[r2SCAN shifted to the HSE06 gap] BiLaO2S [P3m1]: onset of direct absorption at 1 per μm = 3.90 eV, calculated onset above band gap = 0.41 eV, onset of direct absorption at 10 per μm = 4.00 eV, direct absorption at 589 nm = 0.00 per μm, efficiency of an ideal solar cell 0.5 μm thick by direct absorption = 0.1 %
[r2SCAN shifted to the HSE06 gap] Al2BaO8Si2 [P-3m1]: onset of direct absorption at 1 per μm = 6.92 eV, calculated onset above band gap = 0.92 eV, onset of direct absorption at 10 per μm = 8.11 eV, direct absorption at 589 nm = 0.00 per μm, efficiency of an ideal solar cell 0.5 μm thick by direct absorption = 0.0 %
[r2SCAN+rVV10 shifted to the HSE06 gap] C3H10NI [P21/m]: onset of direct absorption at 1 per μm = 5.78 eV, calculated onset above band gap = 0.00 eV, onset of direct absorption at 10 per μm = 6.09 eV, direct absorption at 589 nm = 0.00 per μm, efficiency of an ideal solar cell 0.5 μm thick by direct absorption = 0.0 %
[r2SCAN+rVV10 shifted to the HSE06 gap] CaFrPS4 [P21/m]: onset of direct absorption at 1 per μm = 4.17 eV, calculated onset above band gap = 0.46 eV, onset of direct absorption at 10 per μm = 4.61 eV, direct absorption at 589 nm = 0.00 per μm, efficiency of an ideal solar cell 0.5 μm thick by direct absorption = 0.0 %
[r2SCAN+U+rVV10 shifted to the HSE06 gap] RbCoFeCl6 (rubidium cobalt iron chloride) [C2]: onset of direct absorption at 1 per μm = 2.86 eV, calculated onset above band gap = 0.04 eV, onset of direct absorption at 10 per μm = 3.44 eV, direct absorption at 589 nm = 0.00 per μm, efficiency of an ideal solar cell 0.5 μm thick by direct absorption = 6.0 %
[r2SCAN shifted to the HSE06 gap] PbCd2UO6 (lead cadmium uranium oxide) [R-3]: onset of direct absorption at 1 per μm = 3.67 eV, calculated onset above band gap = 0.60 eV, onset of direct absorption at 10 per μm = 3.81 eV, direct absorption at 589 nm = 0.00 per μm, efficiency of an ideal solar cell 0.5 μm thick by direct absorption = 0.8 %
[r2SCAN+U+rVV10 shifted to the HSE06 gap] MnF2·2H2O [C2/m]: onset of direct absorption at 1 per μm = 6.22 eV, calculated onset above band gap = 1.08 eV, onset of direct absorption at 10 per μm = 8.42 eV, direct absorption at 589 nm = 0.00 per μm, efficiency of an ideal solar cell 0.5 μm thick by direct absorption = 0.0 %
[r2SCAN shifted to the HSE06 gap] Tl2RhF5 (thallium rhodium fluoride) [C2/c]: onset of direct absorption at 1 per μm = 3.11 eV, calculated onset above band gap = 0.17 eV, onset of direct absorption at 10 per μm = 3.52 eV, direct absorption at 589 nm = 0.00 per μm, efficiency of an ideal solar cell 0.5 μm thick by direct absorption = 3.4 %
[r2SCAN shifted to the HSE06 gap] BaAlH5 (barium aluminum hydride) [Pna21]: onset of direct absorption at 1 per μm = 3.86 eV, calculated onset above band gap = 0.21 eV, onset of direct absorption at 10 per μm = 4.64 eV, direct absorption at 589 nm = 0.00 per μm, efficiency of an ideal solar cell 0.5 μm thick by direct absorption = 0.2 %
[r2SCAN shifted to the HSE06 gap] EuF3 (europium fluoride) [Pnma]: onset of direct absorption at 1 per μm = 5.01 eV, calculated onset above band gap = 0.03 eV, onset of direct absorption at 10 per μm = 5.07 eV, direct absorption at 589 nm = 0.00 per μm, efficiency of an ideal solar cell 0.5 μm thick by direct absorption = 0.0 %
[r2SCAN+U shifted to the HSE06 gap] Fr2MoOF5 [I4mm]: onset of direct absorption at 1 per μm = 5.77 eV, calculated onset above band gap = 2.46 eV, onset of direct absorption at 10 per μm = 5.85 eV, direct absorption at 589 nm = 0.00 per μm, efficiency of an ideal solar cell 0.5 μm thick by direct absorption = 0.1 %
[r2SCAN+U shifted to the HSE06 gap] Y2MnSnO6 (yttrium manganese tin oxide) [R3]: onset of direct absorption at 1 per μm = 4.27 eV, calculated onset above band gap = 0.93 eV, onset of direct absorption at 10 per μm = 4.92 eV, direct absorption at 589 nm = 0.00 per μm, efficiency of an ideal solar cell 0.5 μm thick by direct absorption = 0.2 %